Calculated properties

compound  case  functional  result
an intermediate of the gas-phase ligand exchange MoO2Br2 + TiCl4 → MoO2BrCl + TiBrCl3  singlet, with both the old and the new bonds  ωB97X-D3(BJ)  Mo-Br distance (bond that the reaction breaks) 2.59 Å; Mo-Br Mayer bond order (bond that the reaction breaks) 0.63; Ti-Cl distance (bond that the reaction breaks) 2.42 Å; Ti-Cl Mayer bond order (bond that the reaction breaks) 0.63; Mo-Cl distance (bond that the reaction forms) 2.51 Å; Mo-Cl Mayer bond order (bond that the reaction forms) 0.55
the transition state of the gas-phase protolysis MoBr4 + H2O2 → Mo(OOH)Br3 + HBr  triplet path  ωB97X-D3(BJ)  Mo-Br distance (breaking bond) 2.71 Å; Mo-Br Mayer bond order (breaking bond) 0.57; H-O distance (breaking bond) 1.39 Å; H-O Mayer bond order (breaking bond) 0.26; Mo-O distance (forming bond) 2.04 Å; Mo-O Mayer bond order (forming bond) 0.93
gas-phase conversion of MoBr$_4$ to Mo(HCOO)Br$_3$ via protonolysis by HCOOH with release of HBr  -  ωB97X-D3(BJ)  Mo-Br distance (reacting bond in the first reactant) 2.36 Å; Mo-Br Mayer bond order (reacting bond in the first reactant) 1.17; Hirshfeld charge on the Mo in the first reactant 0.49 e; H-O distance (reacting bond in the second reactant) 0.97 Å; H-O Mayer bond order (reacting bond in the second reactant) 0.95